Computed values

crystal & symmetry & functional & formation energy [eV/atom] \\
\hline
orthorhombic aluminum niobium fluoride (AlNbF8) & Amm2, orthorhombic & rev-vdW-DF2 & -3.27 \\